Compound  Case  Method  Remark  ΔG°(25 °C) [kJ/mol]
the aqueous conversion of [Bi(C2H8NO)(OH)(H2O)5]³⁺ (pentagonal bipyramidal, singlet, ligand bound by 1 alcohol OH, protonated at amine N and coordinated alcohol O) to [Bi(C2H7NO)(H2O)6]³⁺ (dodecahedral, singlet, ligand bound by 1 alcohol OH and 1 amine N, protonated at coordinated alcohol O)  balanced by liquid water; ligand, in any protonation state: ethanolamine  ωB97M-V/SMD//B3LYP-D4 with 12 explicit outer waters and a learned potential's vibrations  not checked against measurements; unsure by about 10 kJ/mol  6.0
aqueous conversion of [In(C3H5NO2S)(H2O)4]⁺ (distorted octahedral, singlet, ligand bound by 1 amine N and 1 thiol S) to [In(C3H5NO2S)(H2O)3]⁺ (octahedral, singlet, ligand bound by 1 amine N, 1 carboxyl O and 1 thiol S)  balanced by liquid water; ligand, in any protonation state: L-cysteinate  LC-ωPBE-D3(BJ)/SMD//B3LYP-D4 with no outer waters  not checked against measurements  -14.7
aqueous conversion of [Co(NH3)5(H2O)]²⁺ (octahedral, quartet) to [Co(NH3)5(H2O)]²⁺ (octahedral, doublet)  -  ωB97M-V/SMD//B3LYP-D4 with no outer waters  not checked against measurements  34.9
aqueous conversion of [Ta(C2O4)(OH)4]⁻ (distorted octahedral, singlet, ligand bound by 2 carboxyl O) to [Ta(C2O4)(OH)4(H2O)]⁻ (pentagonal bipyramidal, singlet, ligand bound by 2 carboxyl O)  balanced by liquid water; ligand, in any protonation state: oxalate  LC-ωPBE-D3(BJ)/SMD//B3LYP-D4 with no outer waters  not checked against measurements  32.4